r2SCAN predicts that InNi3 (space group Pm-3m) (under uniaxial strain of -2.4% in the [001] direction) has a magnetic moment per atom of 0.2 μ_B/atom.

HSE06 gives PdKCsSi2 (space group P-6m2) a lowest ω_opt(Γ) (< 0 if imaginary) of 21.75 cm-1.

PET-MAD-S 1.6 (machine-learned potential) gives CGe9Si2 (space group P3m1) an elastic stiffness c44 of 40.83 GPa, a Poisson's ratio (Hill) of 0.242, a hardness (Vickers, empirical estimate) of 7.359 GPa, a speed of sound (longitudinal, polycrystalline) of 5.424 km/s, an isotropic aggregate V_S of 3.166 km/s and a Θ_D (elastic) of 381.7 K.

PBEsol predicts that CdK2F6 (space group Fm-3m) (lattice fixed to that of Rb2CdF6) has a lowest ω_opt(Γ) (< 0 if imaginary) of -52.14 cm-1.